Formula; System; Method; Remark; Result
O-deficient, C-doped monoclinic Hf0.5Zr0.5O2 (P21/c), 3.12% of anion sites holding C and 3.12% of O sites empty for charge neutrality; 0 GPa, Hf16Zr16C2O60 quasirandom supercell, single configuration; r2SCAN+rVV10; -; "effective CN of Hf 6.6; mean bond distance of Hf to its bonded neighbours 2.127 Å; effective CN of Zr 6.5; mean bond distance of Zr to its bonded neighbours 2.145 Å; effective CN of O 3.4; mean bond distance of O to its bonded neighbours 2.135 Å"
RP-phase Sr4Hf3O10; coherently strained (001) film, biaxial ε∥ = +2%, P21/c symmetry; r2SCAN+rVV10; "not checked against measurements; the Ruddlesden-Popper cell can't hold tilts that may lower it"; "effective coordination number (ECN) of hafnium 6; greatest distance of any Hf atom from its ideal site 0.11 Å; greatest distance of any O atom from its ideal site 0.43 Å"
non-polar orthorhombic (Pbcn) Hf0.5Zr0.5O2 with S on 6.25% of the anion sites; 0 GPa, Hf16Zr16O60S4 quasirandom supercell, single configuration; r2SCAN+rVV10; -; "effective CN of Hf 5.6; mean bond distance of Hf to its bonded neighbours 2.092 Å; effective CN of Zr 5.5; mean bond distance of Zr to its bonded neighbours 2.109 Å; effective CN of O 2.9; mean bond distance of O to its bonded neighbours 2.096 Å"